DFT results

Q: What does r²SCAN+rVV10 give for KIO2Cl2 [Cmcm]?
A: The mean electron effective mass is 2.20 m_e.

Task: estimate the r²SCAN+U result for TlAg2CrF8 [P2/m].
Answer: distance to the next valence band of its spin 0.01 eV